First-principles data

With PBEsol ΔSCF on r2SCAN+rVV10 geometries, we obtain for a surface Pt atom (bonded to 9 Pt, and to Cl of the adsorbate; level with the adsorbate-free surface's top heavy atom; one of 3 alike) beside the adsorbed product of the step TiCl4 → TiCl3* + Cl* on uncovered (111) face of platinum (coverage 0.94 per nm²) (remark: its lab check passed, but had no case like this; the program warned about the relaxation's electronic state; the product may have lower forms) a Pt 4f7/2 binding energy (referenced to the Fermi level, calibrated to one measured line) of 70.92 eV and a Pt 4f7/2 binding energy shift relative to the substrate peak of -0.15 eV.